Calculated properties

When YAgGa3 [I-4m2, #119] is calculated with r²SCAN, the reflectance at 450 nm is 55 %, the reflectance at 550 nm is 53 %, the reflectance at 633 nm is 54 % and the reflectance at 650 nm is 55 %.
We ran r²SCAN on Tm2NiAs2 [P63/mmc, #194] and found that its bulk modulus is 107 GPa.
We ran r2SCAN+U+rVV10 on CsCoRhCl6 [C2, #5] and found that its effective hole mass along a direction tilted 6° from the normal to the b–c plane is 4.3 m0, its m_h* along b is 6.6 m0 and its effective hole mass along a direction tilted 6° from the c axis is 15 m0.
When YSc2Rh [Cmcm, #63] is calculated with r²SCAN, the resistivity–mean free path product along the worst axis is 37.5 ×10⁻¹⁶ Ω m² and the transport spin polarization P_t is 13 %.
When Tl2SrCeS4 [P2/m, #10] is calculated with r2SCAN+SOC, the r2SCAN+SOC band gap is 0.28 eV.
We ran r2SCAN+rVV10 on MnGeS3 [P21/c, #14] and found that its elastic modulus c46 is -0.6 GPa.
We ran r²SCAN on Sr3IrGa3 [C2/m] and found that its elastic modulus c46 is 3.5 GPa.
We ran r²SCAN on CaY2IrO6 [P21/c] and found that its bulk modulus is 148 GPa.
When CsNaReS4 [P21/m, #11] is calculated with r2SCAN+rVV10, the on-site magnetic moment m_Re is 0.45 μ_B.
We ran r²SCAN on La4Rh2Pd5 [P2/m, #10] and found that its reflectance at 450 nm is 47 %, its reflectance at 550 nm is 48 %, its reflectance at 633 nm is 49 % and its reflectance at 650 nm is 49 %.
We ran r²SCAN on Rh2ZrAl [Fm-3m, #225] and found that its bare conduction-electron plasma energy E_p is 4.32 eV, its position of the lowest plasmon resonance is 15.69 eV, its absorptance averaged over the solar spectrum in the opaque limit is 53 %, its daylight transmittance of a 10 nm film is 42 % and its mean ε2 over 800–2500 nm (interband only, no Drude term) is 18.
We ran r²SCAN on LaSc2Fe9 [R-3m] and found that its elastic shear modulus is 56.0 GPa, its Young's modulus (Y) is 145 GPa, its Poisson's ratio is 0.29, its mass per unit volume is 6.74 g cm⁻³, its bulk modulus (K) is 115 GPa and its A^U is 0.11.
When SrMg5Al2 [Immm] is calculated with r²SCAN, the small-sphere absorption in water over the 400–700 nm range is 11 μm²/μm³ and the small-sphere absorption in water over the 700–1350 nm range is 4.0 μm²/μm³.
When ordered PtBr0.5Cl0.5 [R3m, #160] is calculated with r2SCAN+rVV10, the ⟨V_Bader⟩(Pt) is 17.1 Å³, the ⟨V_Bader⟩(Br) is 25.9 Å³ and the ⟨V_Bader⟩(Cl) is 22.9 Å³.
We ran r²SCAN on La2Pt4ZnSi3 [P-4m2, #115] and found that its enthalpy of formation is -1.13 eV per atom.
We ran r²SCAN on LaYAu2Si2 [P-3m1, #164] and found that its bare conduction-electron plasma energy E_p is 2.87 eV, its smallest eigenvalue of the unscreened plasma frequency tensor is 1.75 eV, its position of the lowest plasmon resonance is 13.76 eV, its plasmonic FOM (−Re ε/Im ε) at 633 nm is 0.20, its absorptance averaged over the solar spectrum in the opaque limit is 49 % and its daylight transmittance of a 10 nm film is 39 %.
We ran r2SCAN+rVV10 on YAuS2 [P63/mmc] and found that its ab-plane effective electron mass is 0.86 m0 and its electron effective mass along the c axis is 0.35 m0.
When RbUBr4 [C2/c] is calculated with r2SCAN+U, the conduction-band density-of-states effective mass is 2.3 m0, the electron effective density of states (Nc) at 300 K is 8.8e+19 per cm³, the energy of the next same-spin conduction band above the lowest conduction band is 1.46 eV, the energy separation to the opposite-spin conduction band minimum is 1.16 eV, the hole effective mass m_h* is 0.27 m0 and the hole DOS mass m_dh is 1.4 m0.
When Fe3Ni2 [R-3m, #166] is calculated with r²SCAN, the mass per unit volume is 8.29 g cm⁻³.
When Mg3CrTa3N8 [R-3m] is calculated with r2SCAN+SOC, the magnetocrystalline anisotropy constant is 0.033 MJ/m³ and the magnetic anisotropy ΔE is 0.034 meV per magnetic atom.
When Rb2CaPaS4 [P2/m] is calculated with r2SCAN+rVV10, the energy above the convex hull is 0.0 meV per atom, the atomisation energy per atom is 4.83 eV per atom, the mass per unit volume is 4.21 g cm⁻³ and the E_form (SOC) is -1.948 eV per atom.
We ran r²SCAN on BaSrB2O5 [P21/c] and found that its enthalpy of formation is -3.01 eV per atom.
When Fr2NiCl4 [I4/mmm, #139] is calculated with r2SCAN+U+rVV10, the magnitude of the spin contribution to the nickel magnetic moment in the presence of SOC is 1.67 μ_B.
When V2Ni9As [P4/mmm, #123] is calculated with r²SCAN, the color coordinate L* is 85, the CIELAB a* is 1, the CIELAB yellow-blue coordinate b* is 1 and the chroma C* is 2.